DFT results

crystal  space group  system  theory  remark  conduction-band effective mass [m_e]
monoclinic Li<sub>2</sub>CrBr<sub>4</sub>  C2/m, no. 12  (010) plane strained biaxially by +0.8%  PBEsol  -  1.13
tetragonal Rb<sub>3</sub>NbO<sub>4</sub>  I-42m, no. 121  +4.5% (100) biaxial strain, out-of-plane dimension fixed  PBEsol  -  0.60
tetragonal HfTa<sub>2</sub>WO<sub>10</sub>  P4, no. 75  under 10 GPa pressure  SCAN  -  2.75
monoclinic BaSF  C2/m, no. 12  -  HSE06  -  1.60
triclinic C<sub>4</sub>H<sub>4</sub>TlI<sub>3</sub>N<sub>2</sub>  P-1, no. 2  -  N12  doubtful  2.23
tetragonal Nb<sub>4</sub>Ir<sub>4</sub>Ga<sub>2</sub>BiSb  I-4, no. 82  strained +6.75% in shear between [110] and [001]  r2SCAN  doubtful  0.28
tetragonal CTe<sub>2</sub>  P4<sub>2</sub>/mnm, no. 136  under 2 GPa pressure  mBJ  doubtful  0.53
Ca4Nb2O9  P63/m  -  r2SCAN  -  2.04
hexagonal SrNiO<sub>3</sub>  -  uniaxially strained by +3% along [1-100]  r2SCAN  doubtful  1.47
trigonal ScCsTe<sub>2</sub>O<sub>8</sub>  P-3m1, no. 164  -  r2SCAN  -  0.59
monoclinic FeNbO<sub>4</sub>  P2/c, no. 13  -  PBEsol  -  2.70
Mn2GeCl6  C2/m  on the lattice of Mn2GeBr6  HISS  doubtful  0.91
orthorhombic MnGeO<sub>2</sub>  Cmc2<sub>1</sub>, no. 36  (010) plane strained biaxially by -1%  r2SCAN+rVV10  -  0.57
orthorhombic LiCuZnHfS<sub>4</sub>  P222, no. 16  uniaxially strained by -1% along [010]  r2SCAN  -  0.52
orthorhombic LaSc<sub>3</sub>O<sub>6</sub>  Imm2, no. 44  (010) plane strained biaxially by +1%  PBEsol  -  1.73
tetragonal Ba<sub>2</sub>TiSnO<sub>6</sub>  P4/mmm, no. 123  strained +5.4% in shear between [001] and [110]  WC  -  0.39
rhombohedral Na<sub>2</sub>InBiCl<sub>6</sub>  R3, no. 146  -  LDA (VWN)  -  1.56
rhombohedral CIn<sub>4</sub>Cl<sub>6</sub>O  R3m, no. 160  under 1 GPa pressure  r2SCAN+D3(BJ)  doubtful  0.54
hexagonal CsZnP  P-6m2, no. 187  uniaxially strained by -2.4% along [1-100]  PBEsol  doubtful  0.20
triclinic Na<sub>4</sub>Ga<sub>4</sub>As<sub>3</sub>P  P1, no. 1  -  EV93  -  0.16
monoclinic K<sub>2</sub>PdHg<sub>2</sub>Cl<sub>8</sub>  C2/m, no. 12  -  HSE06  doubtful  1.45
tetragonal Ba<sub>4</sub>Bi<sub>2</sub>Se  I4/mmm, no. 139  -  PBEsol  doubtful: the gap is so narrow that the bands may be inverted  0.07
rhombohedral As<sub>2</sub>S<sub>2</sub>Se  R3m, no. 160  (0001) plane strained biaxially by +0.5%  rev-vdW-DF2  -  0.19
BaSrZr2O6  Amm2  -1% biaxial strain in the (100) plane  PBEsol  doubtful: the result may have an error that comes from the set-up or the analysis  0.50
Sc2ZnGeO5  P3m1  -  AK13  doubtful  0.70
triclinic C<sub>18</sub>H<sub>12</sub>P<sub>4</sub>  P-1, no. 2  -  r2SCAN+D3(BJ)  -  1.11
Al2TeO6  P-31m  -  HSE06  -  0.35
monoclinic C<sub>6</sub>H<sub>8</sub>As<sub>2</sub>  P2<sub>1</sub>/c, no. 14  under 8 GPa pressure  r2SCAN+D3(BJ)  -  0.53
rhombohedral Al<sub>7</sub>PAs<sub>2</sub>Sb<sub>4</sub>  R3m, no. 160  under 6 GPa pressure  HSE06  -  0.33
C2Cl2FNS  P212121  -  HSEsol  -  2.80
tetragonal Ga<sub>2</sub>Te<sub>5</sub>  I4/m, no. 87  uniaxially strained by +1% along [100]  MS-PBEl  doubtful  0.20
tetragonal Ag<sub>2</sub>CdSiS<sub>4</sub>  I-42m, no. 121  -  PBEsol  -  0.17